Simulation summary

When the gas-phase reaction Ir(MeCp)(chd) + H2O → Ir(OH)(chd) + MeCpH (chd: 1,3-cyclohexadiene) is calculated with transition-state theory on CCSD(T)//PBE0-D3(BJ) (remark: not checked against measurements; the saddle lies below the separated products; the barrier from the reactants' complex may be much higher), the log10 of the pseudo-first-order rate constant in s⁻¹ at 100 Pa of co-reactant and 200 °C is -16.4, the log10 of the pseudo-first-order rate constant in s⁻¹ at 100 Pa of co-reactant and 300 °C is -13.2 and the log10 of the pseudo-first-order rate constant in s⁻¹ at 100 Pa of co-reactant and 400 °C is -10.9.